Relaxed structures from a DFT study of these cases:
- MoF6 adsorbed on a full inhibitor layer of butanethiol (bound by BuSH → C4H9S* + ½ H2; 5.9 per nm²) on bare Mo(110)
- the reaction MoF6 → MoF4* + F* + F* at a full inhibitor layer of butanethiol (bound by BuSH → C4H9S* + ½ H2; 5.9 per nm²) on bare Mo(110)
- the reaction MoF6 → MoF5* + F* at a full inhibitor layer of butanethiol (bound by BuSH → C4H9S* + ½ H2; 5.9 per nm²) on bare Mo(110)
- the reaction [C4H9S]* + MoF6 → F* + [C4H9S]MoF5* at a full inhibitor layer of butanethiol (bound by BuSH → C4H9S* + ½ H2; 5.9 per nm²) on bare Mo(110)
- MoF6 adsorbed on a full inhibitor layer of butanethiol (bound by BuSH → C4H9S* + ½ H2; 5.9 per nm²), less one molecule per cell, on bare Mo(110)
- the reaction MoF6 → MoF4* + F* + F* at a full inhibitor layer of butanethiol (bound by BuSH → C4H9S* + ½ H2; 5.9 per nm²), less one molecule per cell, on bare Mo(110)

They can include metastable forms and reference structures, such as a clean host or a free molecule. Learned potentials proposed many of the starting structures, and made any amorphous part.

A slab (C36F6H81Mo89S9), relaxed in r2SCAN+rVV10 with the first 44 atoms held:
221
Lattice="12.9631 0 0 -6.1003 11.8623 0 0 0 32.5" pbc="T T F"
Mo 6.482 0 6
Mo 9.15 0.539 6
Mo 11.819 1.078 6
Mo 1.525 1.618 6
Mo 4.194 2.157 6
Mo 6.863 2.696 6
Mo 9.532 3.235 6
Mo -0.762 3.774 6
Mo 1.906 4.314 6
Mo 4.575 4.853 6
Mo 7.244 5.392 6
Mo -3.05 5.931 6
Mo -0.381 6.47 6
Mo 2.288 7.01 6
Mo 4.957 7.549 6
Mo 7.625 8.088 6
Mo -2.669 8.627 6
Mo 0 9.166 6
Mo 2.669 9.706 6
Mo 5.338 10.245 6
Mo -4.957 10.784 6
Mo -2.288 11.323 6
Mo 0 0 8.223
Mo 2.669 0.539 8.223
Mo 5.338 1.078 8.223
Mo 8.007 1.618 8.223
Mo 10.676 2.157 8.223
Mo 0.381 2.696 8.223
Mo 3.05 3.235 8.223
Mo 5.719 3.774 8.223
Mo 8.388 4.314 8.223
Mo -1.906 4.853 8.223
Mo 0.763 5.392 8.223
Mo 3.431 5.931 8.223
Mo 6.1 6.47 8.223
Mo 8.769 7.01 8.223
Mo -1.525 7.549 8.223
Mo 1.144 8.088 8.223
Mo 3.813 8.627 8.223
Mo 6.482 9.166 8.223
Mo -3.813 9.706 8.223
Mo -1.144 10.245 8.223
Mo 1.525 10.784 8.223
Mo 4.194 11.323 8.223
Mo 9.144 0.538 10.45
Mo 11.794 1.097 10.426
Mo 1.543 1.607 10.446
Mo 6.836 2.721 10.433
Mo 1.887 4.342 10.444
Mo 7.246 5.379 10.45
Mo -3.053 5.947 10.444
Mo 7.61 8.097 10.438
Mo -2.657 8.617 10.443
Mo 2.651 9.715 10.425
Mo 5.351 10.223 10.435
Mo -2.306 11.339 10.423
Mo 0.393 11.843 10.431
Mo 4.178 2.163 10.468
Mo 9.548 3.241 10.492
Mo -0.77 3.772 10.473
Mo 4.559 4.855 10.454
Mo -0.408 6.473 10.469
Mo 2.292 6.997 10.451
Mo 4.969 7.542 10.463
Mo 0.013 9.167 10.458
Mo -4.951 10.785 10.451
Mo 6.847 11.851 12.547
Mo 5.332 1.043 12.577
Mo 7.961 1.596 12.554
Mo 0.375 2.669 12.577
Mo 3.077 3.208 12.625
Mo 6.11 6.469 12.594
Mo 8.794 6.977 12.583
Mo 1.169 8.081 12.589
Mo 3.831 8.609 12.57
Mo -3.78 9.681 12.561
Mo -1.13 10.244 12.565
Mo 4.212 11.274 12.561
Mo 10.611 2.08 12.748
Mo 5.763 3.772 12.671
Mo 8.37 4.323 12.655
Mo -1.88 4.83 12.714
Mo 0.838 5.387 12.651
Mo 3.436 5.921 12.699
Mo -1.497 7.541 12.692
Mo 6.511 9.177 12.731
Mo 2.619 0.492 12.766
Mo 1.535 10.788 12.752
S 9.134 0.556 14.359
S 3.958 1.844 14.402
S -1.032 3.312 14.414
S 5.178 7.94 14.436
S 0.179 9.472 14.421
S -4.9 10.906 14.379
S -2.82 6.535 14.526
S 7.141 3.726 14.695
S 2.178 5.156 14.677
H 7.33 6.009 15.526
H 2.361 7.375 15.647
H -2.653 8.629 15.673
H 5.113 9.855 15.818
H 0.078 11.296 15.913
H 1.021 0.719 16.023
C 7.072 5.051 15.985
C -2.85 7.621 16.047
C 9.046 1.061 16.139
H 9.014 2.15 16.081
H 4.024 3.487 16.068
H -0.854 4.95 16.075
C 2.116 6.392 16.058
C 5.069 8.796 16.086
C 0.065 10.223 16.12
C -5.03 11.495 16.138
C 3.93 2.405 16.17
C -1.044 3.882 16.175
H 6.033 5.094 16.324
H 1.075 6.41 16.394
H -3.888 7.57 16.385
H 4.062 8.576 16.449
H 8.074 0.713 16.494
H 11.138 0.761 16.488
H 2.924 2.184 16.536
H 10.895 3.742 16.527
H -0.932 9.957 16.481
H 6.963 11.141 16.493
H 5.984 1.943 16.57
H 0.968 3.321 16.634
H -2.939 11.305 16.582
H 9.042 4.692 16.727
H 7.118 8.599 16.685
H 2.13 10.005 16.658
H 4.083 6.009 16.817
H -0.862 7.269 16.767
C 10.186 0.571 17
C 5.013 1.851 17.071
C -0.024 3.244 17.093
C 8.014 4.663 17.11
C -1.892 7.195 17.138
C 6.12 8.407 17.099
C 1.142 9.811 17.097
C -3.902 11.075 17.055
H 4.014 11.35 17.142
H -0.24 2.182 17.235
C 3.046 5.955 17.174
H -3.929 9.992 17.207
H 4.848 0.787 17.268
H 6.065 7.335 17.3
H 1.086 8.734 17.281
H 7.822 3.622 17.396
H 2.857 4.901 17.406
H -2.065 6.146 17.394
H 8.119 6.574 18.1
H 2.124 1.016 18.217
H 10.278 2.357 18.194
H 5.189 3.695 18.153
H 3.044 7.83 18.235
H -1.916 9.094 18.153
H 5.957 10.263 18.168
H 1.036 11.65 18.205
H 0.142 5.034 18.268
C 10.16 1.279 18.355
C 5.033 2.635 18.386
C -0.036 3.966 18.444
C 7.907 5.532 18.356
C -2.05 8.037 18.401
C 5.927 9.194 18.395
C 0.992 10.576 18.412
C -4.021 11.799 18.398
C 2.893 6.769 18.453
H 6.872 5.51 18.717
H 12.203 0.741 18.829
H 9.177 1.156 18.817
H 1.86 6.678 18.81
H -3.079 7.938 18.765
H 4.92 9.001 18.781
H -0.008 10.392 18.819
H -5.014 11.607 18.816
H 7.087 2.164 18.914
H 4.044 2.573 18.857
H -1.034 3.892 18.889
H 2.002 3.496 19.018
H -1.959 11.524 19.023
H 9.882 5.076 19.13
H 7.967 9.04 19.112
H 3.046 10.329 19.056
H 4.889 6.425 19.221
H -0.046 7.747 19.17
C 11.226 0.781 19.318
C 6.094 2.166 19.37
C 0.991 3.436 19.432
C -2.968 11.409 19.424
C 8.839 5.055 19.457
C 3.851 6.326 19.549
C -1.081 7.643 19.505
C 6.95 8.877 19.476
C 2.036 10.221 19.461
H 5.898 1.152 19.725
H 0.793 2.394 19.689
H 8.61 4.029 19.744
H -3.085 10.371 19.741
H 4.893 11.642 19.686
H 3.688 5.279 19.816
H -1.233 6.607 19.815
H 6.877 7.839 19.806
H 1.922 9.19 19.803
H 11.309 1.435 20.184
H 6.144 2.813 20.247
H 3.058 0.173 20.315
H 6.804 9.515 20.35
H 1.961 10.879 20.327
H 0.974 4.011 20.359
H 8.761 5.665 20.359
H -1.206 8.273 20.387
H 3.732 6.924 20.454
F 8.555 1.396 21.048
F 10.411 3.248 21.36
F 7.967 3.629 22.272
Mo 9.267 2.318 22.53
F 10.565 0.994 22.671
F 8.136 1.371 23.647
F 9.976 3.245 23.963

A slab (C36F6H81Mo89S9), relaxed in r2SCAN+rVV10 with the first 44 atoms held:
221
Lattice="12.9631 0 0 -6.1003 11.8623 0 0 0 32.5" pbc="T T F"
Mo 6.482 0 6
Mo 9.15 0.539 6
Mo 11.819 1.078 6
Mo 1.525 1.618 6
Mo 4.194 2.157 6
Mo 6.863 2.696 6
Mo 9.532 3.235 6
Mo -0.762 3.774 6
Mo 1.906 4.314 6
Mo 4.575 4.853 6
Mo 7.244 5.392 6
Mo -3.05 5.931 6
Mo -0.381 6.47 6
Mo 2.288 7.01 6
Mo 4.957 7.549 6
Mo 7.625 8.088 6
Mo -2.669 8.627 6
Mo 0 9.166 6
Mo 2.669 9.706 6
Mo 5.338 10.245 6
Mo -4.957 10.784 6
Mo -2.288 11.323 6
Mo 0 0 8.223
Mo 2.669 0.539 8.223
Mo 5.338 1.078 8.223
Mo 8.007 1.618 8.223
Mo 10.676 2.157 8.223
Mo 0.381 2.696 8.223
Mo 3.05 3.235 8.223
Mo 5.719 3.774 8.223
Mo 8.388 4.314 8.223
Mo -1.906 4.853 8.223
Mo 0.763 5.392 8.223
Mo 3.431 5.931 8.223
Mo 6.1 6.47 8.223
Mo 8.769 7.01 8.223
Mo -1.525 7.549 8.223
Mo 1.144 8.088 8.223
Mo 3.813 8.627 8.223
Mo 6.482 9.166 8.223
Mo -3.813 9.706 8.223
Mo -1.144 10.245 8.223
Mo 1.525 10.784 8.223
Mo 4.194 11.323 8.223
Mo 11.793 1.097 10.423
Mo 6.836 2.725 10.429
Mo 1.885 4.327 10.447
Mo 7.25 5.381 10.449
Mo 2.3 7 10.431
Mo 7.613 8.098 10.435
Mo -2.651 8.613 10.439
Mo 2.647 9.714 10.425
Mo 5.348 10.222 10.431
Mo -4.952 10.788 10.44
Mo -2.304 11.344 10.425
Mo 0.395 11.844 10.433
Mo 9.136 0.539 10.45
Mo 1.555 1.619 10.47
Mo 4.186 2.157 10.465
Mo 9.547 3.244 10.506
Mo -0.769 3.762 10.468
Mo 4.542 4.85 10.47
Mo -3.049 5.945 10.456
Mo -0.406 6.471 10.481
Mo 4.974 7.549 10.454
Mo 0.01 9.171 10.455
Mo 6.833 11.852 12.546
Mo 5.319 1.067 12.582
Mo 7.947 1.6 12.555
Mo 0.344 2.666 12.587
Mo 0.805 5.405 12.61
Mo 3.44 5.927 12.623
Mo 6.106 6.478 12.598
Mo 8.801 6.983 12.58
Mo 1.196 8.084 12.586
Mo 3.824 8.608 12.583
Mo -3.781 9.679 12.554
Mo -1.146 10.26 12.552
Mo 4.208 11.267 12.552
Mo 2.59 0.485 12.75
Mo 10.594 2.067 12.745
Mo 5.774 3.795 12.658
Mo 8.362 4.324 12.676
Mo -1.484 7.566 12.727
Mo 6.528 9.184 12.714
Mo 3.06 3.245 12.769
Mo -1.86 4.822 12.771
Mo 1.512 10.789 12.763
S 9.093 0.506 14.343
S 3.932 1.728 14.426
S -1.06 3.229 14.432
S 5.235 7.975 14.416
S 0.111 9.337 14.368
S -4.926 10.852 14.359
S 2.225 4.87 14.54
S -2.808 6.46 14.488
S 7.106 3.652 14.696
H 7.343 5.882 15.646
H 2.846 6.908 15.616
H 4.114 5.689 15.791
H 5.25 9.857 15.836
C 3.042 5.87 15.893
H -2.642 8.362 15.898
H 1.246 0.641 16.026
C 7.021 4.918 16.046
C 8.981 0.976 16.127
H 8.947 2.067 16.094
H 4.215 3.368 16.092
C -2.882 7.324 16.143
C 5.179 8.792 16.077
H 2.288 9.918 16.088
C -4.961 11.421 16.126
C 3.974 2.308 16.187
C -1.063 3.692 16.22
H -0.806 4.749 16.186
C 0.167 9.748 16.178
H -0.112 10.805 16.205
H 5.969 5 16.337
H 9.025 7.27 16.416
H 8.003 0.617 16.457
H 11.064 0.711 16.523
H 4.174 8.593 16.456
H 6.991 11.207 16.48
H 5.968 1.663 16.592
H 2.951 2.216 16.558
H 10.864 3.588 16.552
H 7.226 8.475 16.633
H -2.918 10.925 16.557
H 0.916 3.051 16.704
H -0.619 9.161 16.656
H 1.722 8.433 16.842
C 1.537 9.512 16.777
H 8.917 4.412 16.896
H -0.953 6.795 16.936
C 10.105 0.466 16.994
C -3.902 10.836 17.035
C 4.983 1.608 17.069
H -0.324 1.883 17.149
C -0.094 2.95 17.116
C 6.227 8.348 17.067
H 3.962 11.239 17.073
H 4.731 0.548 17.175
C 7.866 4.435 17.21
C -2.007 6.762 17.24
H -4.083 9.769 17.194
C 2.544 5.546 17.287
H 6.105 7.282 17.278
H 7.596 3.398 17.442
H -2.256 5.713 17.414
H 1.487 5.825 17.376
H 2.6 4.468 17.465
H 6.295 10.205 18.139
H 1.428 11.215 18.08
H 2.359 0.776 18.185
H 4.43 6.057 18.179
H 3.256 7.355 18.246
C 1.683 10.153 18.158
H 10.117 2.178 18.293
H 5.224 3.342 18.319
H 8.011 6.308 18.258
C 10.017 1.09 18.387
C 5.028 2.269 18.447
C 3.368 6.27 18.354
H -1.941 8.58 18.385
C 6.076 9.155 18.354
C -3.912 11.573 18.374
C -0.145 3.541 18.528
H 0.02 4.621 18.464
C 7.728 5.274 18.473
C -2.188 7.527 18.548
H 2.73 10.106 18.469
H 5.029 9.126 18.665
H 9.018 0.914 18.798
H 6.673 5.31 18.773
H -3.245 7.508 18.83
H -4.914 11.505 18.811
H 12.054 0.611 18.95
H 7.075 1.758 18.934
H 4.041 2.197 18.916
H -1.154 3.414 18.935
H -1.889 11.036 18.946
H -0.22 9.483 18.965
H 1.881 3.022 19.092
H 7.995 8.663 19.243
C 0.836 9.508 19.237
H 9.618 4.648 19.323
C 11.043 0.536 19.359
C 6.077 1.662 19.367
H -0.3 6.882 19.392
H 1.167 8.485 19.424
C -2.892 11.06 19.378
H 5.895 0.599 19.538
C 0.867 2.934 19.488
C 6.936 8.679 19.512
C 8.568 4.729 19.619
H 4.747 11.348 19.575
H 0.668 1.878 19.668
C -1.349 6.958 19.683
H -3.135 10.049 19.71
C 3.002 5.862 19.774
H 6.651 7.671 19.824
H 8.235 3.732 19.913
H 3.184 4.797 19.934
H -1.69 5.96 19.962
H 1.945 6.053 19.982
H 0.926 10.046 20.18
H 11.022 1.065 20.312
H 6.088 2.154 20.34
F 3.661 8.926 20.34
H -2.857 11.696 20.264
H 6.814 9.332 20.377
H 0.846 3.445 20.452
H 8.519 5.373 20.498
H 3.583 6.424 20.504
H -1.395 7.589 20.571
F 2.744 11.128 21.403
F 5.212 10.372 21.908
Mo 3.531 9.578 22.115
F 1.852 8.778 22.24
F 4.338 8.006 22.694
F 3.392 10.237 23.835

A slab (C36F6H81Mo89S9, net moment 0.7 μB), relaxed in r2SCAN+rVV10 with the first 44 atoms held:
221
Lattice="12.9631 0 0 -6.1003 11.8623 0 0 0 32.5" pbc="T T F"
Mo 6.482 0 6
Mo 9.15 0.539 6
Mo 11.819 1.078 6
Mo 1.525 1.618 6
Mo 4.194 2.157 6
Mo 6.863 2.696 6
Mo 9.532 3.235 6
Mo -0.762 3.774 6
Mo 1.906 4.314 6
Mo 4.575 4.853 6
Mo 7.244 5.392 6
Mo -3.05 5.931 6
Mo -0.381 6.47 6
Mo 2.288 7.01 6
Mo 4.957 7.549 6
Mo 7.625 8.088 6
Mo -2.669 8.627 6
Mo 0 9.166 6
Mo 2.669 9.706 6
Mo 5.338 10.245 6
Mo -4.957 10.784 6
Mo -2.288 11.323 6
Mo 0 0 8.223
Mo 2.669 0.539 8.223
Mo 5.338 1.078 8.223
Mo 8.007 1.618 8.223
Mo 10.676 2.157 8.223
Mo 0.381 2.696 8.223
Mo 3.05 3.235 8.223
Mo 5.719 3.774 8.223
Mo 8.388 4.314 8.223
Mo -1.906 4.853 8.223
Mo 0.763 5.392 8.223
Mo 3.431 5.931 8.223
Mo 6.1 6.47 8.223
Mo 8.769 7.01 8.223
Mo -1.525 7.549 8.223
Mo 1.144 8.088 8.223
Mo 3.813 8.627 8.223
Mo 6.482 9.166 8.223
Mo -3.813 9.706 8.223
Mo -1.144 10.245 8.223
Mo 1.525 10.784 8.223
Mo 4.194 11.323 8.223
Mo 9.143 0.539 10.45
Mo 11.795 1.097 10.426
Mo 1.543 1.607 10.448
Mo 6.836 2.721 10.431
Mo 1.887 4.343 10.445
Mo 7.247 5.38 10.448
Mo -3.053 5.947 10.444
Mo 7.609 8.097 10.439
Mo -2.656 8.617 10.442
Mo 2.65 9.716 10.424
Mo 5.35 10.223 10.435
Mo -2.306 11.339 10.424
Mo 0.393 11.843 10.432
Mo 4.178 2.163 10.468
Mo 9.548 3.241 10.492
Mo -0.771 3.771 10.472
Mo 4.558 4.856 10.456
Mo -0.408 6.473 10.469
Mo 2.292 6.998 10.452
Mo 4.969 7.542 10.462
Mo 0.013 9.167 10.458
Mo -4.951 10.785 10.45
Mo 6.847 11.851 12.548
Mo 5.33 1.044 12.579
Mo 7.959 1.597 12.555
Mo 0.374 2.669 12.578
Mo 3.076 3.209 12.63
Mo 0.837 5.385 12.649
Mo 6.111 6.469 12.594
Mo 8.794 6.977 12.583
Mo 1.169 8.081 12.589
Mo 3.83 8.61 12.569
Mo -3.778 9.681 12.562
Mo -1.131 10.244 12.566
Mo 4.211 11.274 12.56
Mo 10.611 2.078 12.747
Mo 5.765 3.774 12.667
Mo 8.372 4.322 12.654
Mo -1.877 4.829 12.718
Mo 3.438 5.922 12.7
Mo -1.496 7.541 12.692
Mo 6.51 9.176 12.732
Mo 2.616 0.491 12.767
Mo 1.535 10.789 12.751
S 9.13 0.551 14.357
S 3.952 1.834 14.403
S -1.033 3.306 14.416
S 5.175 7.933 14.434
S 0.18 9.47 14.419
S -4.904 10.9 14.379
S -2.817 6.532 14.524
S 7.139 3.72 14.689
S 2.181 5.139 14.669
H 7.326 6.001 15.52
H 2.358 7.351 15.655
H -2.647 8.622 15.673
H 5.112 9.841 15.825
H 0.08 11.286 15.919
H 1.017 0.706 16.028
C 7.072 5.043 15.981
C -2.843 7.614 16.048
C 9.047 1.051 16.138
H 9.014 2.141 16.082
H 4.008 3.472 16.074
H -0.856 4.941 16.078
C 2.116 6.366 16.063
C 5.068 8.78 16.089
C 0.068 10.211 16.122
C -5.03 11.482 16.141
C 3.924 2.389 16.175
C -1.045 3.872 16.179
H 6.033 5.084 16.322
H 1.075 6.377 16.398
H -3.881 7.562 16.387
H 8.077 0.701 16.496
H 11.14 0.749 16.474
H 2.921 2.158 16.541
H 10.894 3.731 16.53
H 4.061 8.559 16.452
H -0.927 9.943 16.483
H 6.964 11.125 16.496
H 5.983 1.941 16.565
H 0.968 3.311 16.638
H -2.939 11.298 16.583
H 9.044 4.686 16.715
H 7.118 8.579 16.684
H 2.135 9.991 16.653
H 4.084 5.981 16.819
H -0.853 7.263 16.765
C 10.191 0.559 16.991
C 5.015 1.841 17.07
C -0.026 3.233 17.096
C 8.018 4.657 17.102
C -1.883 7.188 17.137
C 6.12 8.388 17.099
C 1.149 9.797 17.094
C -3.9 11.062 17.056
H 4.018 11.338 17.132
H -0.242 2.171 17.237
C 3.048 5.927 17.177
H -3.924 9.978 17.205
H 4.858 0.777 17.267
H 6.063 7.315 17.299
H 1.092 8.72 17.277
H 7.827 3.618 17.392
H 2.858 4.873 17.41
H -2.055 6.139 17.392
H 8.121 6.572 18.086
H 2.115 0.999 18.224
H 10.296 2.343 18.189
H 5.187 3.686 18.153
H 3.047 7.804 18.236
H -1.908 9.086 18.156
H 5.96 10.242 18.171
H 1.05 11.635 18.208
C 10.173 1.265 18.347
H 0.143 5.021 18.274
C 7.916 5.529 18.346
C 5.036 2.625 18.386
C -0.039 3.954 18.448
C -2.042 8.028 18.401
C 5.929 9.173 18.397
C 1.004 10.561 18.412
C -4.022 11.781 18.401
C 2.896 6.743 18.455
H 6.883 5.503 18.714
H 12.215 0.714 18.812
H 9.193 1.146 18.816
H 1.863 6.653 18.812
H -3.07 7.926 18.765
H 4.922 8.981 18.783
H 0.004 10.378 18.821
H -5.013 11.581 18.82
H 7.094 2.157 18.906
H 4.049 2.559 18.859
H -1.038 3.881 18.892
H 1.996 3.471 19.026
H 3.059 10.304 19.045
H -1.957 11.519 19.024
H 9.897 5.084 19.108
H 7.969 9.016 19.115
H 4.893 6.398 19.224
H -0.037 7.736 19.169
C 11.24 0.758 19.304
C 6.102 2.157 19.364
C 0.984 3.418 19.438
C 8.856 5.056 19.441
C -2.965 11.395 19.425
C -1.072 7.631 19.504
C 6.951 8.854 19.478
C 2.051 10.201 19.455
C 3.854 6.302 19.552
H 5.91 1.144 19.721
H 0.778 2.379 19.697
H 8.636 4.028 19.726
H -3.075 10.356 19.739
H 4.902 11.621 19.671
H 3.69 5.257 19.824
H -1.225 6.595 19.812
H 6.877 7.817 19.808
H 1.933 9.171 19.8
H 11.327 1.409 20.172
H 6.157 2.804 20.241
H 3.057 0.156 20.317
H 8.779 5.661 20.345
H 1.985 10.862 20.32
H 0.968 3.994 20.364
H -1.197 8.26 20.387
H 6.804 9.492 20.352
H 3.736 6.904 20.454
F 8.553 1.33 21.003
F 10.412 3.212 21.278
F 7.949 3.604 22.173
Mo 9.259 2.312 22.474
F 10.588 1.026 22.633
F 8.088 1.435 23.607
F 9.97 3.29 23.889

A slab (C36H81Mo88S9), relaxed in r2SCAN+rVV10 with the first 44 atoms held:
214
Lattice="12.9631 0 0 -6.1003 11.8623 0 0 0 27.5" pbc="T T F"
Mo 6.482 0 6
Mo 9.15 0.539 6
Mo 11.819 1.078 6
Mo 1.525 1.618 6
Mo 4.194 2.157 6
Mo 6.863 2.696 6
Mo 9.532 3.235 6
Mo -0.762 3.774 6
Mo 1.906 4.314 6
Mo 4.575 4.853 6
Mo 7.244 5.392 6
Mo -3.05 5.931 6
Mo -0.381 6.47 6
Mo 2.288 7.01 6
Mo 4.957 7.549 6
Mo 7.625 8.088 6
Mo -2.669 8.627 6
Mo 0 9.166 6
Mo 2.669 9.706 6
Mo 5.338 10.245 6
Mo -4.957 10.784 6
Mo -2.288 11.323 6
Mo 0 0 8.223
Mo 2.669 0.539 8.223
Mo 5.338 1.078 8.223
Mo 8.007 1.618 8.223
Mo 10.676 2.157 8.223
Mo 0.381 2.696 8.223
Mo 3.05 3.235 8.223
Mo 5.719 3.774 8.223
Mo 8.388 4.314 8.223
Mo -1.906 4.853 8.223
Mo 0.763 5.392 8.223
Mo 3.431 5.931 8.223
Mo 6.1 6.47 8.223
Mo 8.769 7.01 8.223
Mo -1.525 7.549 8.223
Mo 1.144 8.088 8.223
Mo 3.813 8.627 8.223
Mo 6.482 9.166 8.223
Mo -3.813 9.706 8.223
Mo -1.144 10.245 8.223
Mo 1.525 10.784 8.223
Mo 4.194 11.323 8.223
Mo 11.794 1.094 10.416
Mo 1.552 1.602 10.443
Mo -0.755 3.767 10.444
Mo 1.899 4.345 10.449
Mo 4.565 4.858 10.445
Mo 9.899 5.941 10.438
Mo 7.596 8.1 10.435
Mo -2.666 8.625 10.438
Mo 2.646 9.713 10.423
Mo 5.342 10.226 10.441
Mo -4.959 10.78 10.448
Mo -2.295 11.326 10.448
Mo 0.387 11.855 10.439
Mo 9.152 0.552 10.461
Mo 4.189 2.163 10.476
Mo 6.857 2.708 10.461
Mo 9.55 3.249 10.507
Mo 7.241 5.376 10.455
Mo -0.406 6.459 10.47
Mo 2.29 6.991 10.452
Mo 4.963 7.544 10.467
Mo -0.001 9.159 10.456
Mo 0.39 2.662 12.546
Mo 6.858 11.859 12.531
Mo 5.353 1.048 12.595
Mo 7.983 1.572 12.621
Mo 3.114 3.219 12.598
Mo 6.104 6.465 12.599
Mo 8.764 6.98 12.556
Mo -1.497 7.583 12.635
Mo 1.128 8.079 12.619
Mo 3.823 8.631 12.575
Mo -3.765 9.685 12.569
Mo -1.15 10.24 12.617
Mo 1.522 10.757 12.615
Mo 4.175 11.29 12.586
Mo 10.672 2.133 12.726
Mo 5.774 3.777 12.684
Mo 8.353 4.32 12.684
Mo -1.919 4.862 12.742
Mo 0.836 5.393 12.674
Mo 3.426 5.922 12.711
Mo 2.613 0.491 12.75
Mo 6.502 9.195 12.76
S 9.485 0.79 14.434
S 3.847 1.798 14.39
S -0.916 3.428 14.4
S -2.763 6.516 14.4
S 5.151 7.912 14.427
S -5.04 10.801 14.381
S 0.326 9.498 14.471
S 7.138 3.587 14.718
S 2.164 5.252 14.746
H 2.327 7.535 15.526
H 1.476 11.334 15.527
H 7.402 5.787 15.727
H 2.295 9.786 15.771
C 1.333 10.296 15.831
H 5.017 9.731 15.933
H 11.172 1.228 16.035
H -0.63 5.166 15.967
C 1.916 6.624 15.964
H 0.735 0.565 16.069
C 10.087 1.32 16.111
H 2.288 2.104 16.13
C -1.005 4.152 16.11
C 6.969 4.845 16.071
H 0.838 6.776 16.063
H 8.947 7.489 16.133
C 4.92 8.658 16.118
C -5.43 11.339 16.132
C 3.34 1.811 16.158
H 9.819 2.375 16.183
H 5.898 5.002 16.224
C -3.117 6.87 16.187
H -2.074 4.205 16.329
H 6.485 11.072 16.284
H 3.881 8.455 16.376
H 3.424 0.783 16.512
H 4.136 3.754 16.545
H 9.575 5.907 16.62
H -1.853 8.554 16.615
H 5.869 0.243 16.724
H 6.886 8.256 16.884
H -3.487 10.849 16.903
H 5.199 2.438 17.032
C 4.153 2.762 17.008
H 0.824 3.47 16.984
H -1.103 7.001 16.959
C -2.047 7.552 17.013
H 8.698 4.095 17.106
H 3.585 11.322 17.118
C -0.246 3.442 17.209
H 3.634 6.19 17.182
C 5.843 8.163 17.206
C 0.719 10.232 17.212
C -4.534 10.792 17.222
C 9.543 0.534 17.283
H -0.537 2.389 17.266
C 7.64 4.302 17.323
C 2.545 6.265 17.298
H -1.341 10.893 17.311
H 8.465 0.702 17.373
H 5.671 7.097 17.381
H 0.319 9.233 17.405
H -4.74 9.731 17.388
C -0.34 11.308 17.468
H 7.203 3.327 17.573
H 2.207 5.266 17.596
H 1.533 10.369 17.935
H 2.54 8.256 18.122
H 1.532 0.78 18.306
H 7.967 6.203 18.276
H 5.809 10.009 18.301
C 3.577 2.838 18.418
H 2.577 3.274 18.356
C 2.192 7.255 18.4
H 11.322 0.767 18.451
C -0.539 4.122 18.549
H -0.144 5.146 18.527
C 7.541 5.227 18.528
H 1.102 7.333 18.456
C -2.526 7.616 18.465
H -3.477 8.16 18.492
C 5.608 8.95 18.494
C -4.727 11.579 18.519
C 10.247 0.943 18.576
H -1.627 4.226 18.648
H 10.132 2.024 18.723
H 3.432 1.827 18.813
H 6.488 5.41 18.751
H -2.752 6.599 18.804
H 4.547 8.892 18.755
H -5.769 11.493 18.845
C 5.882 0.037 18.867
H 6.831 0.57 18.965
H 4.542 4.669 19.02
H 5.086 0.744 19.093
H -1.284 9.269 19.115
H -2.757 11.206 19.338
C 4.431 3.645 19.378
C -1.551 8.262 19.435
H 7.507 8.468 19.427
H 5.431 3.213 19.472
H -0.63 7.681 19.517
H 9.296 4.493 19.573
C -3.802 11.137 19.643
H -0.232 11.123 19.637
H 3.837 6.803 19.742
C 6.443 8.47 19.673
H 3.717 10.979 19.664
C 9.752 0.198 19.807
H -0.384 2.356 19.796
H 1.09 3.318 19.751
C 0 3.378 19.764
C 8.231 4.661 19.76
C 2.747 6.872 19.763
H -3.991 10.102 19.932
H 8.71 0.437 20.026
H 7.797 3.699 20.046
H 6.175 7.45 19.957
H 2.365 5.897 20.08
H 3.988 3.689 20.376
H -1.985 8.335 20.435
H 2.476 7.604 20.527
H 6.302 9.11 20.546
H -3.933 11.759 20.531
H 8.147 5.334 20.617
H 10.342 0.455 20.69
H -0.293 3.877 20.69
